According to r²SCAN+rVV10//rev-vdW-DF2, the Si(CH3)2(OC(CH3)(CHC(CH3)(O)))/Ru(0001) adsorption system (remark: the same calculation in rev-vdW-DF2 missed its lab check) has a formation energy with CH4(g), H2O(g), SiH4(g) and H2(g) as reference species of 2.66 eV.
According to r²SCAN+rVV10, a free-standing (110) film of 6 cation layers cut from tetragonal (P42/nmc) Hf0.5Zr0.5O2 (indexed on a 3.6 × 3.6 × 5.2 Å cell, Hf and Zr in alternate planes, with 2 × (O replaced by 2 F) on each face per 26 Å² cell) (remark: the same calculation in HSE06 missed its lab check; it may have no barrier to the lower form; only metastable; the k-mesh can miss a band edge) has an ionization energy (IE) from the bulk VBM to the mean vacuum level of the two faces of 8.32 eV.
According to PBEsol ΔSCF on r²SCAN+rVV10 geometries, an O atom (in Cl2HOSi; bonded to H and Si; donating an H bond to O) of the adsorbed product of the step O-SiCl3* + H2O → O-SiCl2(OH)* + HCl (earlier: SiCl4 binds at O-H and loses Cl as HCl) on amorphous SiO2 with 4.1 OH groups/nm² (coverage = 0.69/nm2) (remark: not checked against measurements; one small patch, and a learned potential made the glass; the surface is metastable, as it has a lower form; the product may have lower forms) has a XPS chemical shift of O 1s vs. O bonded to 2 H in H2O(g) of -1.65 eV.
At the r²SCAN-D4//ωB97X-D3(BJ) level, the gas-phase dissociative ionization e⁻ + c-C4HF7 → c-C4F7 + H⁺ + 2 e⁻ (parent molecule: heptafluorocyclobutane) shows an E_th (thermochemical, 0 K) of 17.56 eV.
According to transition-state theory on ωB97M-V, the gas-phase reaction TaH5 + NH3 → TaH4(NH2) + H2 (remark: not checked against measurements; the reactants first form a complex; the barrier from the reactants' complex may be much higher) has a log10 of the rate per molecule in s⁻¹ at a co-reactant partial pressure of 100 Pa and 200 °C of 6.0, a log10 of the rate per molecule in s⁻¹ at a co-reactant partial pressure of 100 Pa and 300 °C of 5.5 and a log10 of the rate per molecule in s⁻¹ at a co-reactant partial pressure of 100 Pa and 400 °C of 5.1.
At the PBEsol ΔSCF on r²SCAN+rVV10 geometries level, a Cl atom (bonded to 3 Rh of the surface) of reacted SiCl4 (split into Cl3Si (on Rh) and Cl (on Rh)) on pristine Rh(111) (coverage = 1.01/nm2) (remark: its lab check passed, but had no case like this; other products may be lower) shows a Cl 2p3/2 core-electron binding energy (CEBE) from E_F on a scale anchored to one measured line of 198.77 eV.
At the PBEsol ΔSCF on r²SCAN+rVV10 geometries level, a C atom (bonded to 3 H and C; one of 3 alike) of gaseous (tert-butyl)phosphine (PH2(tBu)) (single molecule in vacuum) shows a binding energy E_b of the carbon 1s level with respect to the vacuum level on a scale anchored to one measured peak of 290.56 eV and a XPS chemical shift of C 1s vs. C bonded to 4 H in CH4(g) of -0.28 eV.
At the r2SCAN level, the (01-12) surface of LiNbO3 (R3c) (LiNbO3-type structure, 18.7 Å slab, relaxed in the 1×1 cell, cut between atomic planes 0.98 Å apart, with Li outermost on one side and O on the other, on the side cut with O outermost, for the Nb atom 0.75 Å below the outermost atom) (remark: may depend on the slab's thickness) shows a z − z_bulk (z along the outward surface normal) of 0.05 angstrom, an in-plane displacement from the bulk position of 0.14 angstrom, a Bader effective charge Q of 2.79 e and a d_min(Nb-O) of 1.832 angstrom.
At the r²SCAN+rVV10 level, the reaction SiMe3(NMe2) → SiMe3* + NMe2* (opening one of the surface's Si-N bonds; SiMe3(NMe2) = (dimethylamino)trimethylsilane) on non-crystalline Si3N4 with areal densities of 4.3 F and 4.3 NH per square nanometre (cell footprint 1.16 nm²) (remark: one patch of a glass that a learned potential made; the saddle covers only part of the step; the slab has a lower form) shows a Si-N distance at the transition state (a bond that the reaction forms, shorter of two) of 1.90 Å, a Si-N distance at the transition state (a bond that the reaction forms, longer of two) of 1.97 Å, a shorter of the two scissile silicon–nitrogen bond distances at the transition state of 1.87 angstrom, a longer of the two scissile Si–N bond lengths in the TS geometry of 2.31 angstrom and a minimum possible magnitude of the transition state's imaginary frequency of 113 1/cm.
According to PBEsol, substitutional iridium in cubic C (Fd-3m, No. 227) (defect charge of +1) (remark: from a small supercell, whose images affect the defect strongly) has an Ir-C bond length (4 nearest C atoms) of 1.83 angstrom and a stretching force constant between iridium and each of its 4 nearest carbon atoms of 34.2 eV/Å².
According to HISS, Ti on Hf's site in monoclinic HfO2 (P21/c) (net spin 0 μB at charge 0 and 1 μB at charge -1) has a ΔQ in the one-dimensional configuration coordinate diagram (0/-1) of 1.58 amu^½ Å and a max. atomic displacement, 0/-1 of 0.13 angstrom.
At the PBEsol ΔSCF on r²SCAN+rVV10 geometries level, an In atom (bonded to 3 N, and to 2 O of the surface) of intact adsorbed In(NMe2)3 on clean amorphous InGaZnO4 (coverage = 0.86/nm2) (remark: its lab check passed, but had no case like this; one small patch, and a learned potential made the glass) shows an In 3d5/2 core-level shift with respect to the substrate line of 0.31 eV.
According to r²SCAN+rVV10//rev-vdW-DF2, the (001) surface plane of tetragonal Al3Nb (I4/mmm, No. 139) (outer planes as cut: AlNb/Al2/AlNb/Al2 at depths of 0.0/2.2/4.3/6.5 Å, axes: 3.8 × 3.8 × 8.6 Å) (remark: not checked against measurements) has a surface formation energy (at mid-range chemical potentials) of 2.7 J m-2.
According to ωB97M-V without VV10//ωB97X-D3(BJ), gaseous SiF3(OtBu) (name: (tert-butoxy)trifluorosilane) has a total dipole moment of 3.12 D.
At the r2SCAN level, a Ga atom (neighbours O at 1.83, 1.84, 1.93, 1.96 and 2.20 Å; nearest metal Ga at 3.01 Å; 2.26 Å from the defect) at interstitial H (charge +1; as a hydroxyl; nearest metals Ga at 2.3 Å, Zn at 2.4 Å, Ga at 2.5 Å, Zn at 2.7 Å and Ga at 2.9 Å) in a-In–Ga–Zn–O with cation ratio In:Ga:Zn = 1:2:1 (remark: such values missed their lab check; a learned potential made the glass) shows a ⁷¹Ga quadrupolar coupling constant C_Q of -11.7 MHz and an asymmetry parameter of the nuclear quadrupole interaction of 0.83.
According to ωB97M-V//PBE0-D3(BJ), the gas-phase reaction MoFCl4 → MoCl4 + F has a bond dissociation enthalpy (BDE) at 298 K of 312.0 kJ/mol, a Gibbs free energy of reaction at 298 K and 1 bar of 272 kJ/mol, a Gibbs free energy of reaction at 500 K and 1 bar of 246 kJ/mol and a Gibbs free energy of reaction at 700 K and 1 bar of 221 kJ/mol.
According to r²SCAN+rVV10 on rev-vdW-DF2 geometries, an ordered monolayer of the amine C6H7N (R-NH2 → RNH2*, R = phenyl) on pristine Mo(110) (remark: not checked against measurements; a small difference, which magnifies errors) has a ΔE per added molecule (3.58 → 4.09 molecules/nm², ΔE < 0 favorable) of 0.9 eV and a ΔE per added molecule (4.09 → 4.77 molecules/nm², ΔE < 0 favorable) of 0.0 eV.
According to optB88-vdW//rev-vdW-DF2, NO surface species on a TaSi2(10-12) slab with silicon termination (remark: the same calculation in rev-vdW-DF2 missed its lab check on binding energies; the surface itself rearranges) has an adsorption free energy in the harmonic approximation at 200 °C and 10 Pa of -1.74 eV, an adsorption free energy in the harmonic approximation at 300 °C and 10 Pa of -1.48 eV and an adsorption free energy in the harmonic approximation at 400 °C and 10 Pa of -1.22 eV.
At the ωB97M-V//ωB97X-D3(BJ) level, gaseous MoOBr3 (name: tribromooxomolybdenum) shows a cation relaxation energy (E_relaxed − E_neutral geometry) of -0.32 eV and an anion relaxation energy (E_relaxed − E_neutral geometry) of -0.47 eV.
According to rev-vdW-DF2, solid In(acac)(Me)2 (molecular crystal, space group P-1, 2 formula units per primitive cell) has an average length of the In–O bonds of 2.271 angstrom, an average length of the In–C bonds of 2.151 angstrom, a nearest O–O distance between neighbouring molecules of 2.84 angstrom, a shortest intermolecular C···H distance of 2.83 angstrom, a nearest C–C distance between neighbouring molecules of 3.50 angstrom and a shortest intermolecular In···O distance of 2.60 angstrom.
At the optB86b-vdW level, AbA BaB AbA BaB AbA-stacked 5-layer WSe2 (stacking listed bottom to top, anions in uppercase) (remark: not checked against measurements) shows a lattice constant set equal to that of the freestanding monolayer of 3.297 angstrom, an interlayer binding energy per interface of 25.43 meV Å⁻², a ΔV (top vacuum − bottom vacuum) of 0.0 mV and a 2D electric polarization along the upward surface normal of 0.000 pC/m.
According to HSE06 on r²SCAN geometries, an O atom (neighbours Ga at 1.83 Å (which has 4 O), Ga at 1.84 Å (4 O), Ga at 1.89 Å (3 O); 2.89 Å from the defect) at an O vacancy (charge +1; the missing O was bonded to 3 Ga; nearest metals Ga at 1.8 Å, Ga at 1.8 Å, Ga at 2.8 Å, Ga at 3.1 Å and Ga at 3.6 Å) in amorphous Ga2O3 (remark: a learned potential made the glass; this form is never the stable one in HSE06) has a site-projected s spin magnetisation (PAW sphere) of 0.009 electrons and an on-site p spin magnetisation within the PAW radius of 0.042 electrons.
At the r²SCAN+rVV10 level, TiI4 adsorbed on bare Ir(111) (coverage 0.98 per nm², intact) (remark: this method missed its lab check; partly dissociated, with a bond stretched by over 18%; at best metastable, as a reacted form is lower in r2SCAN+rVV10) shows an adsorption energy, defined as E(adsorbate/surface) − E(surface) − E(free adsorbate) of -4.52 eV.
According to HSE06 + Boltzmann transport with a constant mean free path, half-Heusler LiInSn (F-43m) (r2SCAN structure) (remark: not checked against measurements; its Fermi surface is small, so slight doping could change this greatly) has a three-axis-averaged transverse orbital Δρ/ρ(0) at Bℓ = 100 T nm (ℓ the mean free path) of 15 %, a three-axis-averaged transverse orbital Δρ/ρ(0) at Bℓ = 1000 T nm (ℓ the mean free path) of 540 %, a longitudinal Lorentz-force magnetoresistance Δρ/ρ_0 (three-axis mean, B × mean free path = 100 T nm) of 12 % and a longitudinal Lorentz-force magnetoresistance Δρ/ρ_0 (three-axis mean, B × mean free path = 1000 T nm) of 170 %.
At the PBEsol on r²SCAN+rVV10 geometries level, Ti-site-substituted SrTiO3 in the perovskite structure (1 C per 4 f.u.) (stress-free, space group P1, pseudocubic axes a ≤ b ≤ c) (remark: not checked against measurements) shows a mean Born dynamical charge of titanium in the a direction of 5.16 e, a bb component of the Born effective charge tensor averaged over Ti sites of 5.28 e, a mean Ti Born charge Z* parallel to the c axis of 5.63 e, a mean Born dynamical charge of oxygen in the a direction of -2.36 e, a bb component of the Born effective charge tensor averaged over O sites of -2.42 e and a mean O Born charge Z* parallel to the c axis of -2.43 e.
At the rev-vdW-DF2 level, the band of the Si-Si stretch of SiH2 bonded to two Si (mixed with the motion of the slab's own bonds; the lower in wavenumber of 2 such; one mode per cell) at the reacting site after the step SiH2(g) → SiH2* (at the two atoms of one dimer (bare Si and bare Si)) on clean (2 × 1) Si(001) surface (cell covering 2.4 square nanometres) (remark: the product may have lower forms; less sure, as it couples to atoms that were held) shows a ν̃_harm of 412 1/cm.
At the scalar-relativistic Hartree-Fock level, a pair of neutral V and Zr atoms in vacuum (lowest-energy state found, with respect to the isolated atoms) (remark: not checked against measurements) shows an interatomic potential at 2 Å of 2.682 eV.
According to PBEsol, the (701)[010] symmetrical tilt grain boundary in the β phase of tin (remark: the same calculation in r2SCAN missed its lab check; may depend on the cell's size; the boundary is a wide layer; sensitive to the k-points) has a grain-boundary energy, γ_GB of 0.269 J m-2.
At the rev-vdW-DF2 level, the loss of one H atom from adsorbed WH2 to the W(110) surface, leaving WH* and H* (remark: this method missed its lab check) shows an activation energy (E_a) relative to the adsorbed reactant state of 0.55 eV.
According to rev-vdW-DF2, the band of the antisymmetric Hf-Cl stretch of Cl bonded to Hf (one mode per cell) at the reacting site after the step O-H* + HfCl4 → O-HfCl3* + HCl on Ge(100)-(2×1):H,OH (one of each per dimer, OH at the same end of every dimer in a row) (cell covering 1.3 square nanometres) (remark: the product may have lower forms) has a ν̃_harm of 321 1/cm.
According to ωB97X-D3(BJ), gaseous ReO2(OMe) (name: methoxodioxorhenium) has a shortest central atom–ligand distance d(Re–O) of 1.683 angstrom, a longest Re(center)–O(ligand) distance of 1.821 angstrom, a minimum bond angle θ(O–Re–O) of 115 degrees and a largest O–Re–O bond angle of 124 degrees.
According to optB88-vdW//rev-vdW-DF2, the loss of one H atom from adsorbed CH3CH2OH to the Ni(111) surface, leaving CH3CHOH* and H* (remark: not checked against measurements) has a reaction energy at infinite separation of the adsorbed species of 0.15 eV.